| Formula | Space group | Case | Functional | Remark | Result |
|---|---|---|---|---|---|
| ruthenium monosilicide | Pm-3m, cubic | free-standing [110] nanowire (d = 0.48 nm), 6 atoms/cell, cell formula Ru3Si3 | DFT (r2SCAN) | - | average bond length change upon relaxation from the ideal cut -5.6 %; maximum wire width measured from nucleus to nucleus 3.7 angstrom |
| low-density amorphous structure of InGaZnO4 at 5.53 grams per cubic centimetre | - | O atom (bonded to 2 In and 2 Zn; 3.34 Å from the defect) at an O vacancy holding one H (charge +1; as H on metal; the missing O was bonded to 3 Ga and 1 Zn; nearest metals Ga at 2.1 Å, Zn at 2.2 Å, Ga at 2.4 Å, Ga at 2.5 Å and Ga at 3.1 Å) | DFT (r2SCAN) | not checked against measurements; a learned potential made the glass; the structure isn't a minimum in HSE06; without the cell's charged background, about 0.2 eV higher per unit of positive charge; with the core hole its sign may differ | O 1s binding energy shift in the initial-state approximation, relative to the O mean in the pristine film 0.61 eV; initial-state O 1s core-level shift (CLS) from the same atom's binding energy in the pristine structure 0.39 eV |
| clean TiN(100) vs. a-SiO2 with 4.1 OH/nm² | - | initial uptake of RuO4 after the inhibitor (dimethylamino)trimethylsilane (100 Pa; a layer with a one-molecule gap in each cell wherever it stays), precursor partial pressure 10 Pa | transition-state theory on optB88-vdW//r2SCAN+rVV10 (no better than guessing on published processes) | r2SCAN+rVV10 missed its lab check on sticking probabilities; first steps on ideal surfaces, not a film's selectivity; one patch of a glass that a learned potential made; the slab has a lower form; this approach missed its lab check on selectivity; uptake on SiO2 may be too high; uptake on TiN(100) may be too high | decimal log of the ratio of uptake rates on TiN(100) and on SiO2 at 150 °C 13.6; decimal log of the ratio of uptake rates on TiN(100) and on SiO2 at 250 °C 12.1 |
| ordered Hf0.5Zr0.5O2 | P21, monoclinic | Y substitutional on Zr (YZr), ordered alloy, elemental reference states for all atomic chemical potentials | hybrid DFT (HSE06) | a hybrid suits this metal reservoir poorly; not checked against measurements | defect formation enthalpy with the Fermi energy at midgap 0.50 eV; most stable charge state with the Fermi level at midgap -1 e; formation energy at the VBM for charge state +1 1.78 eV; formation energy at the VBM for charge state -1 3.37 eV |
| bare alpha-Al2O3 (0001) | - | surface Al atom (bonded to 3 O, and to O of the adsorbate; 0.2 Å above the adsorbate-free surface's top heavy atom) beside intact adsorbed acetylacetone (enol), adsorbate coverage of 0.73 per nm² | PBEsol ΔSCF on r2SCAN+rVV10 geometries | at best metastable, as a reacted form is lower | binding energy offset of the aluminum 2p3/2 photoemission peak from the substrate's own peak 0.50 eV |
| wurtzite GaN | P63mc | Li on Ga's site, charge -2, no free-carrier scattering, 1e20 defects/cm³, averaged over directions | HSE06 (partly with r2SCAN force constants) + T-matrix and Boltzmann transport | the same calculation in r2SCAN missed its lab check on dopants that give free carriers; the defect's scattering is probably a little low | 200 K lattice thermal conductivity 204 W m⁻¹ K⁻¹; 400 K lattice thermal conductivity 103 W m⁻¹ K⁻¹; 600 K lattice thermal conductivity 71.3 W m⁻¹ K⁻¹ |
| isolated neutral Al–Fe diatomic system | - | lowest state identified, atoms colliding head-on, vs. initial relative kinetic energy | scalar-relativistic Hartree-Fock | not checked against measurements | distance of closest approach r0 at E = 1000 eV 0.4389 angstrom; distance of closest approach r0 at E = 3000 eV 0.2899 angstrom |
| amorphous indium gallium zinc oxide with an atomic ratio of In:Ga:Zn = 5:1:3 | - | O atom (bonded to 3 In and 1 Zn; 2.76 Å from the defect) at interstitial H (charge +1; as a hydroxyl; nearest metals Zn at 2.4 Å, In at 2.7 Å, In at 2.9 Å, In at 2.9 Å and In at 2.9 Å) | DFT (r2SCAN) | such values missed their lab check; a learned potential made the glass; includes a lasting rearrangement of the glass | ¹⁷O quadrupolar coupling constant C_Q 3.21 MHz; asymmetry parameter of the nuclear quadrupole interaction 0.66 |
| zinc-blende Si0.5Ge0.5 | - | Si vacancy complexed with interstitial H (V_Si–H_i), chemically ordered alloy, most stable configuration at every charge state | DD-r2SCAN | not checked against measurements | (+/0) charge transition level above the VBM 0.10 eV; pressure coefficient of the energy separation from the VBM up to the (+1/0) level -21 meV/GPa; d(EC − ET)/dp, +1/0 level 4 meV/GPa |
| Mn in place of one Ta atom 4.6 Å below the Ta(110) surface | - | - | rev-vdW-DF2 | a lower magnetic state may have been missed | perpendicular height of manganese measured from the outermost atoms of the clean surface -4.63 angstrom; distance of Mn from the ideal lattice position 0.06 angstrom; Mn–Ta nearest-neighbour distance 2.74 angstrom; Bader net atomic charge Q(Mn) -0.54 e; maximal displacement magnitude among host atoms 0.15 angstrom |
| reaction CHBr3(g) + e⁻ → CBr3⁻(g) + H(g) | - | - | B2GP-PLYP-D3(BJ)//ωB97X-D3(BJ) | not checked against measurements | thermochemical reaction threshold ΔE(0 K) 1.63 eV |
| aqueous-phase Si–C scission by HF in the Si(OH)3-CH2SiH3 cluster model of SiC or SiCO | - | 4 more waters included explicitly, 1 mol dm⁻³ etchant, proceeds dissociatively | ωB97M-V/SMD//B3LYP-D4 | this method missed its lab check | gas-phase electronic component of the free-energy barrier at 25 °C 92.6 kJ/mol; implicit-solvent correction to the activation free energy at 25 °C 13.3 kJ/mol; ΔZPVE term in ΔG‡ (25 °C) 2.1 kJ/mol; thermal enthalpy component of the free energy barrier at 25 °C -0.7 kJ/mol; −TΔS contribution to ΔG‡ at 25 °C 52.9 kJ/mol |
| intermetallic ZrNiAl | P-62m, hexagonal | r2SCAN lattice parameters and atomic positions | LAK + Boltzmann transport with a constant mean free path | not checked against measurements | transverse orbital magnetoresistance Δρ/ρ at Bλ = 100 T nm (averaged over three axes) 1.0 %; transverse orbital magnetoresistance Δρ/ρ at Bλ = 1000 T nm (averaged over three axes) 35 %; longitudinal orbital MR (three-axis average, field × mean free path = 100 T nm) 0.40 %; longitudinal orbital MR (three-axis average, field × mean free path = 1000 T nm) 14 % |
| 4H-silicon carbide | - | N substitutional on C complexed with interstitial H (N_C–H_i), 4H polytype, charge +1, spin 1/2, on the quasi-cubic site of C, about Cs symmetry, nucleus: Si with 4 C at 1.88 to 1.89 Å, 3.99 Å from the atom with the most spin | hybrid DFT (HSE06) | this charge is never the stable one; the isotropic part lacks core polarization | isotropic HFCC of ²⁹Si -23.7 MHz; axial spin-dipolar term b of the ²⁹Si A-tensor (A∥ = a_iso + 2b) -2.66 MHz |
| fragmentation of surface-bound SiI3N(C(CH3)(NCH(CH3)2))(CH(CH3)2) into the adsorbates N,N'-diisopropylacetamidinate and SiI3 on the nickel/silicon-terminated (111) face of NiSi | - | iPr-amd: N,N'-diisopropylacetamidinate | harmonic transition-state theory on r2SCAN+rVV10//rev-vdW-DF2 | the same calculation in rev-vdW-DF2 missed its lab check on barriers; a lower, chelated state may have been missed; only an estimate, as no saddle converged | log10 kf(200 °C) in s⁻¹ 12.3; log10 kf(300 °C) in s⁻¹ 12.4; log10 kf(400 °C) in s⁻¹ 12.5 |
| gas-phase ion-pair formation e⁻ + AlMe(AsH3) → Al(AsH3)⁺ + CH3⁻ + e⁻ | - | - | CCSD(T)//ωB97X-D3(BJ) | not checked against measurements | thermochemical reaction threshold ΔE(0 K) 8.29 eV |
| Al(110) + 1.1 Br/nm² (adsorbed on the bare surface) | - | in-plane supercell area: 0.90 nm2 | r2SCAN+rVV10 | - | mean Bader charge before modification of surface Al bonded to 1 Br of the added atoms -0.07 e; mean net atomic charge (Bader) after modification, surface Al with 1 added Br neighbours 0.73 e; mean Al–Al back-bond length before modification, for back bonds that stay intact, surface Al bonded to 1 of the added Br 2.790 angstrom; mean d(Al–Al) of intact back bonds, post-modification, surface Al with 1 added Br 2.844 angstrom |
| the gas-phase ion-pair formation e⁻ + AlH3(OH2) → AlH2(OH2)⁺ + H⁻ + e⁻ | - | - | ωB97M-V//ωB97X-D3(BJ) | not checked against measurements | thermochemical reaction threshold ΔE(0 K) 8.49 eV |
| [AlF(OH)(H2O)4]+ in water | - | singlet state, octahedral geometry | B3LYP-D4/C-PCM with no outer waters | - | maximum harmonic frequency ω_max 3852 1/cm |
| scandium trialuminide | Pm-3m, cubic | L1_2 phase, under uniaxial tensile stress along [110] | DFT (r2SCAN) | - | tensile stress (true) at 1% extension 1.89 GPa; tensile stress (true) at 2.5% extension 4.36 GPa; tensile stress (true) at 5% extension 7.37 GPa; tensile stress (true) at 7.5% extension 9.01 GPa; tensile stress (true) at 10% extension 9.51 GPa; tensile stress (true) at 12.5% extension 10.3 GPa |
| amorphous indium gallium zinc oxide with an atomic ratio of In:Ga:Zn = 10:1:1 | - | In atom (with a share of the trapped electrons; neighbours O at 2.14, 2.18, 2.39 and 2.49 Å; nearest metal In at 3.20 Å; 1.79 Å from the defect) at an O vacancy (charge 0; the missing O was bonded to 3 In; nearest metals In at 1.8 Å, In at 1.8 Å, In at 3.0 Å, In at 3.2 Å and In at 3.5 Å) | DFT (r2SCAN) | a learned potential made the glass | change in s-orbital occupation in the atomic sphere relative to the same atom in the defect-free structure 0.14 |
| α-cristobalite SiO2(101) at a single-silanol coverage of 4.9 groups/nm² | - | etch step (*O)3SiBr + HCl(g) → (*O)2SiBrCl + *OH (HCl breaking the Si-O back bond), lateral cell size: 1.63 nm² | HSE06-D3(BJ)//r2SCAN+rVV10 | - | calculated band gap of the thin slab before the reaction step, including surface states 7.19 eV; vacuum-referenced highest occupied eigenvalue of the slab prior to the step -8.63 eV; lowest unoccupied orbital energy of the initial slab on the absolute vacuum scale -1.44 eV; calculated electronic gap of the thin slab model at the TS geometry, counting surface states 5.73 eV; calculated band gap of the thin slab with adsorbed products, including surface states 6.46 eV |
| iridium | Fm-3m, cubic | crystal surface cut parallel to the (7 -1 1) plane, miscut from (100), without reconstruction | DFT (PBEsol) | not checked against measurements | E_surf 3.4 J/m² |
| CH3NCCH* dissociation to CH2NCCH* + H* on the CoAl(110) surface exposing both Al and Co | - | - | rev-vdW-DF2 | - | C-H bond length in the transition state (breaking bond) 1.61 angstrom; abs(ν_imag) at the TS, rigid slab 489 1/cm; Bader charge on the adsorbate in the transition state (net) -1.31 e; zero-point energy correction to the forward activation energy -0.19 eV |